Calculated properties

formula; case; theory; remark; C 1s BE (vs. E_vac of the adsorbate-free surface, one-point calibration to experiment) [eV]
amorphous SiO2 with 4.1 OH per nm²; "C atom (in a molecule with no bond to the surface; bonded to 2 H and 2 C; one of 2 alike) of intact adsorbed (benzene)(1,3-cyclohexadiene)ruthenium, coverage 0.69 per nm²"; PBEsol ΔSCF on r2SCAN+rVV10 geometries; "its lab check passed, but had no case like this; one small patch, and a learned potential made the glass; the surface is metastable, as it has a lower form"; 289.82